First-principles data

the study of adsorption in HSE06 (starting from r²SCAN's structures) run on Hf2AlN MAX phase(0001) surface finished: N adsorption energy (HSE06) = -2.96 eV